* dissociative electron ionisation of isolated Si(NH2) (products: Si⁺, NH2, 2 e⁻): CCSD(T)//ωB97X-D3(BJ) (remark: not checked against measurements) minimum energy thermochemically required for the reaction at 0 K 12.45 eV
* the gas-phase dissociative ionization e⁻ + SnMe3(SiCl3) → SnMe2(SiCl3)⁺ + CH3 + 2 e⁻: ωB97M-V//ωB97X-D3(BJ) (remark: not checked against measurements) minimum energy thermochemically required for the reaction at 0 K 9.71 eV